Computed values

A sheet of Pt1 S1 Se1 (+2% equibiaxial in-plane strain) was studied in DFT-PBEsol (remark: doubtful), where its ionization energy equals 6.30 eV.
ordered In0.5Al0.5N [P3m1] (uniaxially strained by +1.5% along [0001], zero transverse strain) was studied in CHGNet 0.3.0+D3(BJ) (machine-learned potential), where its energy relative to the unstrained cell equals 2.385 meV/atom and its uniaxial stress, positive in tension equals 4.228 GPa.
Au2 P1 Pb1 Sb1 [Amm2] was studied in PET-OMAD-S (machine-learned potential), where its volume equals 25.1 Å³/atom.
NaLiGa2Te4 [P-42c] was studied in PET-MAD-S 1.6 (machine-learned potential), where its energy of formation equals -0.72 eV/atom.
Hf1 O6 Sn1 Zr1 [P3m1] was studied in DFT-PBE, where its lattice constant a equals 3.576 Å, its lattice constant c equals 9.069 Å, its density equals 8.010 g/cm³ and its mean distance to the nearest neighbour equals 2.201 Å.
CrTiCN [R3m] was studied in DFT-PBEsol (remark: not the ground state), where its volume equals 9.0 Å³/atom.
Within DFT-r2SCAN, C1 N2 Nb1 W2 [Cm] (-0.75% biaxial strain parallel to (001)) is found to have a computed band gap of 0.00 eV.
Al2 As1 B4 N5 [P3m1] was studied in PBE+D3(BJ), where its energy of formation equals -0.62 eV/atom.
Within MACE-MPA-0 (machine-learned potential), CuGaC2O6 [R-3] (remark: without LO-TO splitting) is found to have a top optical phonon of 1330 cm-1.
Au4 Li12 O11 S1 [Amm2] was studied in MACE-MPA-0 (machine-learned potential), where its volume equals 11.7 Å³/atom.
Within DFT (LDA), ordered Zr0.5Ti0.5S2 [Pmmn] (remark: doubtful: it relaxed to a cell whose proportions differ from the given one's by over 8%) is found to have a volume of 20.7 Å³/atom.
Within EDIP (force field), silicon-III is found to have a lowest optical phonon at the zone centre (negative if imaginary) of 97.09 cm⁻¹.